{"formula": "interstitial H in amorphous InGaZnO4 (cooled at 3 K/ps)", "case": "mean over sites", "xc": "HISS", "remark": "a learned potential made the glass; not checked against measurements; in r2SCAN it would probably ionise first at some sites", "lowest barrier for a single H hop between metal atoms, charge state -1 [eV]": 0.73}